Computed values

barium lead oxide BaPbO$_{3}$ (R3m, rhombohedral); DFT (LDA); DOS within ~0.2 eV of E$_{F}$: 0.232 states/eV per atom